Task: estimate the HSE06 result for a near-interface V_Ga for SiO2 on polar-face GaN (3.9 Å into the GaN from interface 2, the N face, (000-1), of GaN against SiO2, at a site bonded to 4 N) (remark: one site in one model; the defect moves or rebonds away from this site).
Answer: total spin magnetization in charge state +2 1 Bohr magnetons, smallest N-N interatomic distance across the vacant site (charge state +2) 1.42 angstrom and Hirshfeld spin on the main spin-bearing atom, N, q = +2 0.58 Bohr magnetons

Task: estimate the HSE06 result for the (Va_Si–Bi_Si) defect complex in Si (silicon) (in its lowest form at each charge) (remark: the spin is unsure).
Answer: Ω_rel for q = +1 with EF at the valence-band maximum 2.4 Å3, ΔV_rel (q = +1, EF = EC) -0.4 Å3, lowest (most negative or least positive) strain derivative of the formation energy among defect orientations, (001) biaxial tension, charge state +1, Fermi level at the valence band maximum -23 meV/%, largest (most positive) strain derivative of the formation energy among defect orientations, (001) biaxial tension, charge state +1, Fermi level at the valence band maximum -10 meV/%, strain derivative of the defect formation energy for uniaxial stress along [110] (tensile strain positive), charge state +1, EF at the VBM, minimum over defect orientations -60 meV/% and upper limit over orientations of the formation energy vs. tensile strain slope, uniaxial stress along [110], charge +1, Fermi energy at the valence band edge 50 meV/%

Task: estimate the ωB97M-V/SMD//B3LYP-D4 result for the aqueous reaction of water with the SiGe model cluster Si(OH)F2-GeH3 that breaks the Si–Ge bond (3 further explicit waters, in pure water, associative path) (remark: this method missed its lab check; in ωB97M-V/SMD it lies below a neighboring minimum, so is no barrier from that side).
Answer: ΔG(separated reactants → TS3) at 25 °C with 2 H transfers in TS3 51.1 kJ mol⁻¹

Task: estimate the HSE06 result for W-on-Ga substitutional defect near the amorphous Al2O3/amorphous InGa3Zn2O8 heterointerface (0.6 Å into the amorphous InGa3Zn2O8 from interface 1, at a site bonded to 4 O) (remark: one site in one model; one charge is only metastable; the glass itself may hold the carrier; includes a wider rearrangement of the stack; a lower state of another sort isn't counted; not converged with the cell's size).
Answer: thermodynamic transition level ε(+3/+2) relative to the valence band maximum of amorphous InGa3Zn2O8 3.51 eV, trap level (+3/+2) below EC of a-InGa3Zn2O8 -0.65 eV, thermodynamic transition level ε(+3/+2) relative to the valence band maximum of amorphous Al2O3 3.25 eV, trap level (+3/+2) below EC of a-Al2O3 2.18 eV, thermodynamic transition level ε(+3/+1) relative to the valence band maximum of amorphous InGa3Zn2O8 3.35 eV and trap level (+3/+1) below EC of a-InGa3Zn2O8 -0.49 eV

Task: estimate the rev-vdW-DF2 result for the SiCl4* → SiCl3* + Cl* reaction on dmap-precovered (1.9 dmap/nm²) NiSi(111) with Ni/Si termination (1.54 nm² cell, dmap: 1-dimethylamino-2-propoxide) (remark: this method missed its lab check on clean surfaces' barriers; the layer has a lower arrangement that the search missed; DFT didn't follow the whole path).
Answer: activation energy from the adsorbed reactant 0.38 eV and apparent activation barrier, referenced to the gas-phase reactant -0.07 eV

Q: What does DD-PBE0 on HSE06 geometries give for the (B_Si–Al_Si) defect complex in sinoite (disilicon dinitride oxide) (charge -1, spin 1/2, about C1 symmetry, nucleus: N with 1 B at 1.62 Å, 1 Si at 1.77 Å and 1 Al at 1.90 Å, with the most spin)?
A: The a_iso(¹⁴N) is 30.1 MHz, the nitrogen-14 anisotropic hyperfine parameter (A∥ − a)/2 is 40.0 MHz, the ¹⁴N quadrupole coupling constant e²qQ/h is 5.00 MHz and the net spin within the atom's Voronoi cell is 0.859 electrons.

Task: estimate the PBE0-D3(BJ)//ωB97X-D3(BJ) result for the gas-phase dissociative ionization e⁻ + Ru(CO)2(tBu-dad) → Ru(CO)2⁺ + tBu-dad + 2 e⁻ (tBu-dad: 1,4-di-tert-butyl-1,4-diazabutadiene) (remark: not checked against measurements; a ground state's spin is unsure).
Answer: thermodynamic threshold energy at 0 K 10.41 eV

Q: What does harmonic transition-state theory on optB88-vdW//rev-vdW-DF2 give for the reaction Si2H6* → SiH3SiH2* + H* on Si-terminated NbSi2(10-12) precovered with 7.8 CH3O per nm² (1.53 nm² cell) (remark: the same calculation in rev-vdW-DF2 missed its lab check on clean surfaces' barriers; the surface itself rearranges; an adsorbed state may be short-lived; the barrier may be far too high, as the top wasn't joined to the reactant; no saddle, as the path falls straight to the products)?
A: The log10 of the reverse rate constant in s⁻¹ at 300 °C, per site at unit coverages is 7.6.

Task: estimate the PBE0-D3(BJ)/SMD//B3LYP-D4 with no outer waters result for the aqueous conversion of [Pt(C5H7O2)(OH)3(H2O)2] (octahedral, singlet, ligand bound by 1 C) to [Pt(C5H7O2)(OH)3(H2O)] (octahedral, singlet, ligand bound by 2 carbonyl O) (balanced by liquid water; ligand, in any protonation state: acetylacetonate) (remark: not checked against measurements).
Answer: standard-state Gibbs free energy change (25 °C) -25.0 kJ mol⁻¹

Q: What does r2SCAN give for the (Si_Hf–Sc_Hf) defect complex in monoclinic hafnium oxide (P21/c, #14) (in its lowest form at each charge) (remark: not checked against measurements)?
A: The Ω_rel for q = -1 with EF at the valence-band maximum is 2.1 Å3, the ΔV_rel (q = -1, EF = EC) is 1.2 Å3, the linear strain dependence of the formation energy under in-plane biaxial tension on (001), defect charge -1, Fermi level pinned at the valence band edge is 53 meV/% and the formation energy change per unit tensile strain under [100] uniaxial stress, q = -1, EF at the valence band maximum is -95 meV/%.

Task: estimate the HISS result for O vacancy in the vicinity of the a-SiO2/a-ZrO2 interface (3.0 Å into the amorphous ZrO2 from interface 2, at a site bonded to 4 Zr) (remark: one site in one model; a lower structure may be missing; the same calculation in HSE06 missed its lab check).
Answer: effective U for charge state +1 -0.83 eV

Q: What does HSE06 ΔSCF on r2SCAN geometries give for the (H_i–Va_As) defect complex in AlAs (aluminum arsenide) (charge -2, atom: Al with 3 As at 2.49 to 2.61 Å and 1 Al at 2.67 Å, bonded to the defect's own Al) (remark: such values missed their lab check, which had only other elements; one k-point can split like atoms by about 0.3 eV)?
A: The ΔEB(Al 2p) relative to the perfect crystal is -1.32 eV.

Task: estimate the r2SCAN result for the polar Pca2₁ phase of HfO2 with 6.25 cat.% Mg and compensating vacancies on 3.12% of O sites (clamped to the polar phase's (111) plane at -2% biaxial strain, in its own lowest orientation, one quasi-random Hf30Mg2O62 cell) (remark: not checked against measurements).
Answer: shortest cell edge in the pseudocubic setting 5.007 angstrom, median of the three pseudocubic lattice parameters 5.034 angstrom and longest pseudocubic lattice parameter 5.188 angstrom

Q: What does HISS give for amorphous indium tin oxide (In:Sn = 5:1 in atomic ratio) with interstitial hydrogen (155-atom sample no. 5, Fermi level at the conduction band minimum, against ½H2) (remark: a learned potential made the glass; not checked against measurements)?
A: The min. E_f over sites (charge state +1) is -1.37 eV, the energy of formation at the most favourable site (charge -1, only the hydride included at -1) is 1.14 eV and the E_form at the most stable site (OH beside 2 trapped e⁻, q = -1) is 0.55 eV.

Q: What does rev-vdW-DF2 on r2SCAN+rVV10 geometries give for one triplet O2 molecule in amorphous SnO2 (at one cell's lowest site, centred 2.16 Å from the nearest atom of the undisturbed glass, closest contact O to O 2.27 Å) (remark: not checked against measurements; a learned potential made the glass; the search can miss sites where the gas takes an electron or reacts)?
A: The E_sol (vs. free gas, < 0 if bound) is 1.88 eV.

Q: What does r2SCAN give for the (S_N–Mn_Ga) defect complex in GaN (gallium nitride) (net spin 4 μB at charge +1 and 5 μB at charge 0, in a metastable form at charge +1) (remark: the carrier changes its orbital on the way; from an extrapolated curve; such barriers missed their lab check, and real ones can be far lower)?
A: The hole capture barrier Eb (classical, CCD, initial charge state q = 0) is 0.07 eV.

Task: estimate the optB88-vdW//rev-vdW-DF2 result for the reaction Pt(CH3)3(Cp)* → Pt(CH3)3* + (Cp)* on Pt(111) (remark: the same calculation in rev-vdW-DF2 missed its lab check; only an estimate, as no saddle converged).
Answer: activation energy from the adsorbed reactant 0.60 eV and apparent activation barrier, referenced to the gas-phase reactant -0.68 eV

Task: estimate the DD-PBE0 on r2SCAN geometries result for W_i in CDO (SiCOH), CH3/Si = 2/3 (charge +2, Fermi level at mid-gap, mean over cells' lowest sites) (remark: not checked against measurements; the glass is a bond-switching model).
Answer: solution energy relative to a free W atom -0.99 eV

Q: What does HSE06 on r2SCAN geometries give for an O atom (bonded to 2 Ga and 1 Zn; 2.46 Å from the defect) at interstitial H (charge -1; as H on metal; nearest metals Zn at 1.6 Å, Ga at 1.7 Å, Zn at 3.0 Å, Ga at 3.2 Å and In at 3.3 Å) in InGaZnO4 (amorphous, quench rate = 3 K/ps) (remark: such values missed their lab check; a learned potential made the glass; usually not the lowest form at this charge)?
A: The oxygen-17 quadrupolar coupling C_Q is -4.52 MHz.

Task: estimate the LAK on r2SCAN geometries result for SiGe (F-43m) with Be on 6.25% of the Si sites (1.5×10²¹ cm⁻³) (ordered alloy, periodic array of neutral dopants, at the undoped r2SCAN lattice, no spin-orbit coupling) (remark: not checked against measurements).
Answer: energy of the L-point electron valley measured from the conduction-band edge, without doping 0.450 eV and doping-induced change in the conduction valley offset EL − Ec 0.032 eV

Q: What does r2SCAN give for Au_Zn in cubic zinc sulfide (in its lowest form at each charge) (remark: the spin is unsure; not checked against measurements)?
A: The (+/0) donor level above the valence band is 0.03 eV, the pressure coefficient of ε(+1/0) − EV is -9 meV/GPa and the shift per unit pressure of the (+1/0) trap depth measured from the conduction band edge, EC − ET is 68 meV/GPa.

Q: What does PBE0-D3(BJ)//ωB97X-D3(BJ) give for the gas-phase ligand exchange NbCp(CO)4 + Al(CH3)3 → Nb(CH3)(CO)4 + Al(CH3)2Cp (remark: not checked against measurements)?
A: The ΔH_rxn at 298 K is 240.4 kJ mol⁻¹.

Task: estimate the PBE0-D3(BJ)/SMD//B3LYP-D4 result for the wet-etch step in which aqueous NH2O⁻ cleaves the SiC or SiCO model cluster Si(OH)2F-CH2SiH3 at the Si-C bond (3 further explicit waters, etchant at 1 mol/L, a second alternative to the lowest path found, direct path with no adduct) (remark: this method missed its lab check).
Answer: overall free-energy barrier ΔG‡ (25 °C, largest climb from the reactants or any earlier minimum) 146.1 kJ mol⁻¹

Q: What does HSE06 give for monoclinic (P21/c) HfO2 with Ba on 3.12% of the cation sites and Ta on 6.25% of the cation sites (stress-free, one quasi-random Hf29Ta2BaO64 cell)?
A: The direction-averaged clamped-strain static permittivity is 18.7, the lowest principal static κ at fixed strain is 15.3, the intermediate principal static dielectric constant (strain-clamped) is 19.6 and the largest eigenvalue of the static dielectric tensor at fixed strain is 21.2.

Task: estimate the r2SCAN on HSE06 geometries result for Ti on Mg's site next to a vacancy of Mg in MgO (Fm-3m) (charge -2, spin 1, about C2v symmetry).
Answer: net unpaired spin on all magnesium atoms combined 0.07 electrons, net unpaired spin on all oxygen atoms combined 0.26 electrons and net unpaired spin on all titanium atoms combined 1.67 electrons

Task: estimate the transition-state theory on r2SCAN+rVV10 result for the reaction Si-H + HBr → Si-Br + H2 of one molecule with one Si-H bond in hydrogenated amorphous silicon carbonitride (SiCN:H) with 21% H (modelled as Si46N32C26H28) (at one 1.5 Å bond picked as typical, with the attacked Si bonded to H at 1.50, C at 1.78, C at 1.82 and C at 1.97 Å, and the leaving H to 1 Si) (remark: not checked against measurements; the glass is a bond-switching model; other bonds change too; this glass's gap and easiest reactions may be those of defects; may be several orders of magnitude too high; no tunnelling or back reaction).
Answer: lg k at 25 °C (rate constant k in s⁻¹, reactant molecule already beside the bond) -7.9 and decadic logarithm of the rate in s⁻¹, normalised per bond, with the dissolved molecules in equilibrium with 1 bar of gas at 25 °C -7.9

Task: estimate the harmonic transition-state theory on RPBE//rev-vdW-DF2 result for O loss from CH3NC(CH3)(O)NCH3* to give Me-amd* + O* on the Co(0001) facet (Me-amd: N,N'-dimethylacetamidinate).
Answer: log10(k1/s⁻¹), forward step, T = 200 °C 11.8, log10(k1/s⁻¹), forward step, T = 300 °C 12.1, log10(k1/s⁻¹), forward step, T = 400 °C 12.4 and log10 of the reverse rate constant in s⁻¹ at 300 °C, per site at unit coverages -2.1

Task: estimate the r2SCAN result for AlSb (F-43m).
Answer: Bader charge of Al on the site beside 4 Sb 1.74 e and Bader charge of Sb on the site beside 4 Al -1.74 e

Q: What does PBE0-D3(BJ)//ωB97X-D3(BJ) give for the gas-phase ion-pair formation e⁻ + SbH2(OtBu) → SbH(OtBu)⁺ + H⁻ + e⁻ (remark: not checked against measurements)?
A: The thermodynamic threshold energy at 0 K is 9.45 eV.

Task: estimate the r2SCAN result for a Zn atom (bonded to 4 O; 3.29 Å from the defect) at an O vacancy (charge +2; the missing O was bonded to 4 Zn; nearest metals Zn at 1.7 Å, Zn at 2.4 Å, Zn at 2.7 Å, Zn at 2.9 Å and In at 3.1 Å) in amorphous indium-zinc oxide (1:5 In:Zn) (remark: not checked against measurements; a learned potential made the glass; includes a lasting rearrangement of the glass; without the cell's charged background, about 0.2 eV higher per unit of positive charge; with the core hole its sign may differ).
Answer: initial-state Zn 1s core-level shift (CLS) from the mean Zn binding energy in the defect-free film 0.11 eV and change in the atom's initial-state Zn 1s binding energy on introducing the defect -0.05 eV

Task: estimate the PBEsol ΔSCF on HSE06 geometries result for an N atom (bonded to 1 Si at 1.89 Å and 3 Ga at 1.95 to 1.98 Å; bonded to the added Si; 1.6 Å into the GaN from the interface at the Ga face (0001) of GaN) at a Ga dangling bond (backed by three N) with Si in place of the Ga (charge 0; 0.7 Å into the GaN from the interface at the Ga face (0001) of GaN) in a stack of Al2SiO5 on (0001)-oriented GaN (remark: atoms' shifts narrowly missed their lab check; one small model of the interface).
Answer: N 1s chemical shift relative to the same atom in the absence of the defect 0.21 eV, initial-state contribution to the N 1s core-level shift relative to the same atom without the defect 0.32 eV and final-state (screening) contribution to the N 1s binding energy shift relative to the same atom in the defect-free structure -0.11 eV

Q: What does r2SCAN+rVV10 give for Ti₁ on H-passivated diamond(111) (one H per top C atom) (remark: this method missed its lab check on metal adatoms)?
A: The energy change on adsorbing an isolated atom on the surface (negative if bound) is -0.311 eV.